Crystal  Symmetry  Theory  Density of electronic states at εF [per eV per atom]
NbV3Ru4  P4/mmm  DFT (r2SCAN)  0.83